At the optB88-vdW//r2SCAN+rVV10 level, the reaction O-H* + InCp → O-In* + CpH (InCp = (cyclopentadienyl)indium) at a full inhibitor layer of (dimethylamino)trimethylsilane (bound by SiMe3(NMe2) + H* → SiC3H9* + C2H7N; 2.5 per nm²) on amorphous HfO2 with 6.7 OH/nm² (lateral cell area: 1.19 nm²) (remark: not checked against measurements; one patch of a glass that a learned potential made) shows an apparent activation energy relative to the separated reactants of 0.32 eV, a ΔE‡ (from the adsorbed state) of 1.13 eV, a change in transition-state energy due to the inhibitor (inhibited − uninhibited, most favorable site on each) of 0.47 eV, a reaction energy from the separated reactants to the adsorbed products of -0.62 eV and a reaction energy between isolated reactants and isolated products of -0.03 eV.